Calculated properties

We ran PBEsol on HSE06 geometries on the (Zn_{Al} + Y_{Al}) complex in alpha-alumina (charge +2, spin 3/2, about C1 symmetry) (remark: the ground state is unsure) and found that its sum of Al atomic spin populations is -0.03 electrons, its sum of O atomic spin populations is 2.94 electrons, its sum of Y atomic spin populations is 0.02 electrons and its sum of Zn atomic spin populations is 0.07 electrons. We ran a mean-field microkinetic model on optB88-vdW//rev-vdW-DF2 (worse than guessing on published processes) on thermally activated (plasma-free) ALD of HfN on HfN(100) exposing both Hf and N, exposures in the order HfF₄, H₂, NH₃ (doses: 10 Pa for 2 s then 100 Pa for 10 s then 100 Pa for 10 s, with 5 s purges) (remark: this model missed its lab check; the model lacks some of a nitride's states, so a lack of growth may be false; no growth of HfN; that may be false, as this functional puts deposition too far uphill) and found that its net growth per cycle (GPC) of Hf at 400 °C is 0.00 atoms/nm² and its net growth per cycle (GPC) of N at 400 °C is 0.00 atoms/nm². We ran B3LYP-D4/C-PCM on Si–Ge scission in SiGe by F⁻(aq) with NH₄⁺(aq) (cluster model: SiH(GeH₃)₂-GeH₃) (3 further explicit waters, etchant at 1 mol/L, its parts already together, associative path) (remark: this method missed its lab check; ωB97M-V's barriers for Ge and SiGe are far above those from measured etch rates) and found that its Gibbs free energy rise ΔG (25 °C, between the two barrier-defining points of ωB97M-V) is 113.6 kJ mol⁻¹. We ran HSE06 on r²SCAN+rVV10 geometries on Fe-doped wurtzite GaN with Fe on 4.17% of cation sites (stress-free, one quasi-random Ga46Fe2N48 cell, lowest unconstrained path found for polarization reversal in 48 formula units) and found that its theoretical electronic band gap (at the transition state) is 3.0 eV. When Ta on Si's site in beta-Si3N4 (P63/m) (charge -1, atom: Ta with 5 N at 1.95 to 2.67 Å, part of the defect) is calculated with r2SCAN (remark: the ground state's spin is unsure), the Ta Bader charge q (ground state) is 1.91 e. When the reaction O-H* + In(NMe2)3 → O-In(NMe2)2* + HNMe2 (first ligand exchange) on OH-terminated β-Ga₂O₃(010) with 5.8 terminal OH/nm² plus 5.8 bridging OH/nm² (1.37 nm² cell) is calculated with r²SCAN+rVV10, the d(H–N) at the TS (bond formed) is 1.27 angstrom, the d(In–O) at the TS (bond formed) is 2.19 angstrom, the d(O–H) at the TS (bond cleaved) is 1.21 angstrom, the d(In–N) at the TS (bond cleaved) is 2.14 angstrom and the lower bound on the size of the imaginary frequency along the reaction coordinate at the TS is 424 1/cm. When the etch step *TiCl2 + HCl(g) → *TiCl2-Cl + H (on 1 O) (HCl splitting its H-Cl bond; once the site has reacted with 2 HCl) on clean (001) surface of anatase TiO₂ (1.28 nm² cell) is calculated with rev-vdW-DF2//r²SCAN+rVV10 (remark: not checked against measurements; the reference surface relaxed to a lower form; the surface is metastable, as it has a lower form), the adsorption energy E_ads prior to reaction, with negative values for exothermic adsorption is -0.23 eV and the reaction energy referenced to the separated reactants is -0.63 eV. When a free-standing (1̄01) slab of monoclinic (P21/c) HfO₂ with 8 cation layers (with 4 H2O taken up on each face per 35 Å² cell) is calculated with r²SCAN+rVV10 (remark: not checked against measurements), the relative change in interlayer spacing from the bulk value for cation layers 1 and 2 (layer 1 at the surface, mean of the two faces) is 2.4 %, the relative change in interlayer spacing from the bulk value for cation layers 2 and 3 (layer 1 at the surface, mean of the two faces) is 1.0 % and the relative change in interlayer spacing from the bulk value for cation layers 4 and 5 (layer 1 at the surface, mean of the two faces) is 0.6 %.